Simulation summary

r2SCAN gives Li3TlSi (space group R3m) a highest Γ-point phonon frequency without LO–TO splitting of 390 cm-1, a wavenumber of the softest optical phonon of 131 cm-1 and a r.m.s. frequency √⟨ω²⟩ of the vibrational modes of 236 cm-1.
HSE06 gives cubic RhPS (space group P2₁3, No. 198) a bandgap calculated with the HSE06 hybrid functional of 2.23 eV.